Crystal  Space group  Case  Functional  Remark  ΔE_sub [eV]
InGa3P3Sb  Pm  Si substituting for In, 1 in 4  HSE06 hybrid DFT  doubtful: it includes the strain energy of another functional's geometry  1.07
monoclinic CoPd3Ni4  C2/m  Fe incorporated on the Co sublattice (FeCo), site fraction 1/4  HSE06 hybrid DFT  doubtful: it includes the strain energy of another functional's geometry  -0.68
trigonal Pd2P  P31m  Cu incorporated on the Pd sublattice (CuPd) (11-fold site), site fraction 1/18  HSE06 hybrid DFT  -  0.88
triclinic Cs2BaCd2Te4  P-1  I incorporated on the Te sublattice (ITe) (3-fold site), site fraction 1/12  PET-OMat-S (machine-learned potential)  -  0.07
tetragonal TiRuIrSn  I-4m2  Zn incorporated on the Sn sublattice (ZnSn), site fraction 1/8  DFT (PBEsol)  -  0.03
AgCu2  Fd-3m  In substituting for Ag, 1 in 8  SevenNet-l3i5 (machine-learned potential)  -  -0.25
NiAs-type MgTe  P63/mmc  As substituting for Te, 1 in 24  PET-OMAD-S+D3(BJ) (machine-learned potential)  -  1.24
trigonal NbWAl10  P312  Hg incorporated on the Al sublattice (HgAl) (site 2 of 5), site fraction 1/40  r2SCAN meta-GGA  -  2.04